Formula & Space group & System & observed & Method & Computed E$_{gap}$ [eV] \\
\hline
Ag1 Br3 Ca1 & R3c, #161 & - & - & DFT-HSE06 & 3.57 \\
Lu2 O12 P3 Rb3 & C2/c, #15 & - & - & DFT-r2SCAN & 5.73 \\
Rb2GeOS2 & C2/m & - & - & r²SCAN+rVV10 & 3.36 \\
WS2 & R-3m & start: r²SCAN & WS2 (2H, P63/mmc): band gap = 1.35 eV (bulk) & GW (G0W0@r²SCAN) & 1.77 \\